Simulation summary

Crystal  Space group  Case  Theory  out-of-plane strain normal to (11$\bar{2}$0) [%]
corundum-type In2O3  R-3c  +1% biaxial strain in the (11-20) plane  DFT (PBEsol)  -0.943